| compound | symmetry | system | functional | remark | result | experiment |
|---|---|---|---|---|---|---|
| ZrTi$_3$Si$_8$ | C222, orthorhombic | - | LAK | - | density of states within about 0.4 eV of the Fermi level 0.318 states/eV per atom | - |
| ZrTiSiGe | Pm, monoclinic | - | r2SCAN | - | density of states within about 0.4 eV of the Fermi level 0.369 states/eV per atom | - |
| L10 CoNi | - | - | PBEsol | - | density of states within about 0.4 eV of the Fermi level 1.175 states/eV per atom; spin polarisation near the Fermi level -69.97 %; largest spin moment on one atom 1.641 μB; energy relative to the R-3m order -1.584 meV/atom | CoNi (Fm-3m): ordered moment 1.8 μB (for Co, neutron diffraction) |
| VCoSi | Amm2, orthorhombic | ε$_{biax}$ = +3% in the (001) plane | PBEsol | - | density of states within about 0.4 eV of the Fermi level 1.022 states/eV per atom; mean in-plane stress, positive in tension 12.22 GPa | - |
| GaAlBP$_3$ | P6$_3$mc, hexagonal | - | PBE+D3(BJ) | - | density of states within about 0.4 eV of the Fermi level 0.339 states/eV per atom | - |
| MgCo$_6$Si$_6$ | P6/mmm, hexagonal | at the lattice parameters of MgCo$_6$Ge$_6$ | LDA | - | density of states within about 0.4 eV of the Fermi level 0.630 states/eV per atom | - |
| Pt$_8$SiGe$_3$ | P$\bar{6}$m2, hexagonal | - | PBE | - | density of states within about 0.4 eV of the Fermi level 0.472 states/eV per atom | - |
| Ni$_4$GeSi$_3$ | P2$_1$/m, monoclinic | - | PBEsol | - | density of states within about 0.4 eV of the Fermi level 0.286 states/eV per atom | - |
| MnB$_2$ | P6/mmm, hexagonal | ε$_{biax}$ = +3% in the (0001) plane | r2SCAN+rVV10 | - | density of states within about 0.4 eV of the Fermi level 0.130 states/eV per atom; largest spin moment on one atom 3.142 μB; energy relative to the unstrained cell 26.74 meV/atom; mean in-plane stress, positive in tension 17.29 GPa | unstrained MnB2 (P6/mmm): ordered moment 2.6 μB (for Mn, 77 K) |
| TaNbW2Se8 | Pmm2 | -3.6% biaxial strain in the (010) plane | r2SCAN+D3(BJ) | - | density of states within about 0.4 eV of the Fermi level 0.362 states/eV per atom; energy relative to the unstrained cell 42.04 meV/atom; mean in-plane stress, positive in tension -9.101 GPa | - |
| Ru6PdNiSi4 | Pm | - | PBE | - | density of states within about 0.4 eV of the Fermi level 0.810 states/eV per atom | - |
| hexagonal ReMo2NbS8 | P-6m2 | - | PBE+D3(BJ) | - | density of states within about 0.4 eV of the Fermi level 0.395 states/eV per atom; spin polarisation near the Fermi level 9.05 %; largest spin moment on one atom 0.360 μB | - |
| SbVS$_4$ | P6$_3$/mmc, hexagonal | FM | vdW-DF-cx | - | density of states within about 0.4 eV of the Fermi level 0.605 states/eV per atom; spin polarisation near the Fermi level 37.18 %; largest spin moment on one atom 0.978 μB | - |
| W3Mo2CrN6 | C2/m | +2.4% biaxial strain in the (001) plane | r2SCAN+rVV10 | - | density of states within about 0.4 eV of the Fermi level 0.387 states/eV per atom; spin polarisation near the Fermi level 8.49 %; largest spin moment on one atom 2.608 μB | - |
| Fe$_9$NiPd$_2$ | P4/mmm, tetragonal | - | AM05 | - | density of states within about 0.4 eV of the Fermi level 0.987 states/eV per atom; spin polarisation near the Fermi level -59.24 %; largest spin moment on one atom 2.797 μB | - |
| Ti2TaRh6Pt3 | Pmm2 | - | PBE | - | density of states within about 0.4 eV of the Fermi level 0.579 states/eV per atom | - |
| Ta3NbNi8 | P3m1 | - | LDA | - | density of states within about 0.4 eV of the Fermi level 1.259 states/eV per atom | - |
| Nb$_5$N$_6$ | P6$_3$/mcm, hexagonal | ε$_{biax}$ = +2% in the (11$\bar{2}$0) plane | LDA | doubtful | density of states within about 0.4 eV of the Fermi level 0.300 states/eV per atom | - |
| Hf$_3$MoN$_2$ | Cc, monoclinic | - | PBE | - | density of states within about 0.4 eV of the Fermi level 0.425 states/eV per atom | - |
| Co$_3$Ni$_2$Si$_{10}$ | R$\bar{3}$m, rhombohedral | ε$_{biax}$ = -1.5% in the (11$\bar{2}$0) plane | PBEsol | - | density of states within about 0.4 eV of the Fermi level 0.203 states/eV per atom | - |
| TaWS$_2$Se$_2$ | P3m1, trigonal | ε$_{biax}$ = +0.5% in the (0001) plane | LDA | doubtful | density of states within about 0.4 eV of the Fermi level 0.350 states/eV per atom | - |
| NbTiCN | Cm, monoclinic | - | LAK | - | density of states within about 0.4 eV of the Fermi level 0.330 states/eV per atom | - |
| Hf2VN3 | P21/m | spins ferromagnetic | revTPSS | - | density of states within about 0.4 eV of the Fermi level 0.373 states/eV per atom; spin polarisation near the Fermi level 14.25 %; largest spin moment on one atom 1.295 μB | - |
| CuO | P63/mmc | at 2.5 GPa | LDA | doubtful | density of states within about 0.4 eV of the Fermi level 0.908 states/eV per atom | - |
| Co$_3$NiSi$_4$ | P2$_1$, monoclinic | ε$_{biax}$ = +1.5% in the (100) plane | PBE | doubtful: the average over energy may be far from the value at the Fermi level itself, and can even change the other way | density of states within about 0.4 eV of the Fermi level 0.380 states/eV per atom | - |
| CoAl$_3$ | P4$_2$/mnm, tetragonal | - | WC | - | density of states within about 0.4 eV of the Fermi level 0.315 states/eV per atom | - |
| Nb2MoReS8 | Pmm2 | - | GFN1-xTB (tight binding) | - | density of states within about 0.4 eV of the Fermi level 0.357 states/eV per atom | - |
| MnO | I$\bar{4}$m2, tetragonal | - | LDA | doubtful | density of states within about 0.4 eV of the Fermi level 0.111 states/eV per atom | - |
| Hf2ZrNbO8 | Pmm2 | +1% biaxial strain in the (001) plane | revPBE | doubtful: the average over energy may be far from the value at the Fermi level itself, and can even change the other way | density of states within about 0.4 eV of the Fermi level 0.252 states/eV per atom | - |
| CuRh$_2$N$_2$Cl$_2$ | R3m, rhombohedral | ε$_{biax}$ = +0.75% in the (11$\bar{2}$0) plane | PBEsol | - | density of states within about 0.4 eV of the Fermi level 0.442 states/eV per atom; energy relative to the unstrained cell 0.927 meV/atom; mean in-plane stress, positive in tension 1.479 GPa | - |
| TaW$_3$Se$_5$Te$_3$ | Pm, monoclinic | - | LDA | doubtful | density of states within about 0.4 eV of the Fermi level 0.289 states/eV per atom | - |
| Sb7GaAs8 | Pm | - | r2SCAN | - | density of states within about 0.4 eV of the Fermi level 0.246 states/eV per atom | - |